Simulation summary

* bare Ge(100), with buckled dimers (p(2×2)), Cl atom (bonded to Ti, and to Ge of the surface) of intact adsorbed TiCl4, coverage 0.78 per nm²: r²SCAN ΔSCF on r²SCAN+rVV10 geometries (remark: its lab check passed, but had no case like this) Cl 2p3/2 binding energy (referenced to the vacuum level of the adsorbate-free surface, calibrated to one measured line) 203.81 eV
* amorphous In-Zn mixed oxide with a molar In-to-Zn ratio of 5:1, Zn atom (bonded to 4 O; 3.05 Å from the defect) at an O vacancy (charge +2; the missing O was bonded to 3 In; nearest metals In at 2.1 Å, In at 2.1 Å, In at 2.7 Å, Zn at 3.0 Å and In at 3.8 Å): r2SCAN (remark: not checked against measurements; a learned potential made the glass; without the cell's charged background, about 0.2 eV higher per unit of positive charge; with the core hole its sign may differ) Zn 1s XPS binding energy shift (initial-state approximation) referenced to the mean of all Zn sites in the defect-free film 0.09 eV, initial-state Zn 1s core-level shift (CLS) from the same atom's binding energy in the pristine structure -0.01 eV
* magnesium zinc oxide (MgZnO2) (No. 26), platinum substituting for zinc, ordered phase of the alloy: HSE06 closest platinum–oxygen distance, charge state -1 2.02 Å, distance of the Pt atom from the lattice site, charge -1 0.70 Å, closest platinum–oxygen distance, charge state -2 2.03 Å, distance of the Pt atom from the lattice site, charge -2 0.92 Å
* α-cristobalite SiO2(101) with 4.9 single silanols per nm², reaction Mg-O-H* + SiH3(NiPr2) → Mg-O-SiH3* + HNiPr2 (next cycle's ligand exchange; following O-H* + MgCp2 → O-Mg(C5H5)* + CpH and then O-Mg(C5H5)* + H2O → O-Mg(OH)* + CpH; the grafted Mg is bonded to two O and one OH of the surface), 1.63 nm² cell: rev-vdW-DF2//r²SCAN+rVV10 (remark: not checked against measurements; the by-product is still bonded; the reference surface relaxed to a lower form; the starting fragment isn't quite the equation's; the surface rearranged as it relaxed) energy of the adsorbed products relative to the separated reactants, prior to desorption -0.66 eV, energy required to desorb the gaseous product 0.08 eV
* amorphous In-Ga mixed oxide with a molar In-to-Ga ratio of 1:5, O atom (bonded to 1 In and 2 Ga; 3.93 Å from the defect) at an O vacancy (charge 0; the missing O was bonded to 1 In and 2 Ga; nearest metals Ga at 1.4 Å, In at 2.0 Å, Ga at 2.7 Å, Ga at 2.9 Å and Ga at 3.3 Å): LAK on r²SCAN geometries (remark: such values missed their lab check; a learned potential made the glass) C_Q(¹⁷O) 5.52 MHz
* NbC (Fm-3m), Na migration by the interstitial mechanism: r2SCAN net atomic charge of Na from Bader analysis, lowest-energy state 0.64 e, μ(Na) in the lowest-energy state 0 Bohr magnetons, relaxation volume in the lowest-energy state 17.7 Å^3, closest Na-C contact in the lowest-energy structure 2.26 Å, closest Na-Nb contact in the lowest-energy structure 2.41 Å
* amorphous multicomponent oxide with In, Ga and Zn cations in a mole ratio of 4:1:1, O atom (bonded to 3 In and 1 Ga; 3.50 Å from the defect) at an O vacancy (charge +2; the missing O was bonded to 3 In and 2 Zn; nearest metals In at 2.3 Å, Zn at 2.5 Å, In at 2.5 Å, Zn at 2.5 Å and In at 2.6 Å): r2SCAN (remark: not checked against measurements; a learned potential made the glass; includes a lasting rearrangement of the glass; without the cell's charged background, about 0.2 eV higher per unit of positive charge; with the core hole its sign may differ) O 1s XPS binding energy shift (initial-state approximation) referenced to the mean of all O sites in the defect-free film 0.30 eV, initial-state O 1s core-level shift (CLS) from the same atom's binding energy in the pristine structure 0.08 eV
* amorphous In-Ga mixed oxide with a molar In-to-Ga ratio of 2:1, In atom (bonded to 6 O; 3.97 Å from the defect) at interstitial H (charge +1; as a hydroxyl; nearest metals In at 2.6 Å, In at 2.8 Å, In at 2.8 Å, Ga at 3.3 Å and In at 3.6 Å): r2SCAN (remark: not checked against measurements; a learned potential made the glass; without the cell's charged background, about 0.2 eV higher per unit of positive charge; with the core hole its sign may differ) In 1s XPS binding energy shift (initial-state approximation) referenced to the mean of all In sites in the defect-free film -0.37 eV, initial-state In 1s core-level shift (CLS) from the same atom's binding energy in the pristine structure -0.02 eV
* amorphous Ga-Zn oxide (Ga:Zn = 5:1), Ga atom (bonded to 4 O; 2.70 Å from the defect) at interstitial H (charge +1; as a hydroxyl; nearest metals Ga at 2.3 Å, Ga at 2.4 Å, Ga at 2.7 Å, Ga at 2.9 Å and Ga at 3.0 Å): LAK on r²SCAN geometries (remark: such values missed their lab check; a learned potential made the glass; the sign means little, as η is near 1) quadrupole interaction constant C_Q of the ⁷¹Ga nucleus 12.4 MHz
* short-circuited W(110)/ZrO2(001)/W(110) capacitor with a polar Pca2_1 film, 8 cation planes thick, bcc W strained to fit the film, abrupt single-domain model, polarization counted from cubic fluorite, with 1 O added for each outermost cation at its top interface, polarized toward the top interface: LDA on r²SCAN+rVV10 geometries (remark: not checked against measurements; includes any change in the interface's reconstruction) O insertion energy at the stoichiometric interface (μO from O2 at 0 K, no correction applied) -4.37 eV per O added
* m-HfO2 (001) slab in vacuum (P21/c, 6 cation layers), 2 × 1 lateral supercell, no passivation, Ta_Hf ×1 and N_O ×1 per 53 Å² cell, dopants in the second cation plane: PBEsol on r²SCAN+rVV10 geometries (remark: not checked against measurements) solution energy, taking up monoclinic TaON and giving off monoclinic HfO2 0.436 eV per Ta, change in vacuum-level discontinuity on dopant incorporation (surface near the dopants minus remote surface) -0.21 eV
* F segregated to the coincidence interface between Cu(111) and C-terminated 3C-SiC(-1-1-1), one solute atom per 0.72 nm², with SiC strained -1.4% and -1.4% to fit a 13:9 surface-cell match at 13.9° rotation: RPBE (remark: not checked against measurements; an idealized interface, with no sites tried inside the SiC) lowest segregation energy, referenced to a substitutional site in bulk Cu (negative values favour segregation) -0.54 eV